* CoI2 adsorbed on Co(0001): detailed balance with unit sticking on rev-vdW-DF2 (remark: this method missed its lab check on binding energies) log10 of the desorption rate constant in s⁻¹ (200 °C) -27.0, log10 of the desorption rate constant in s⁻¹ (300 °C) -19.3, log10 of the desorption rate constant in s⁻¹ (400 °C) -13.9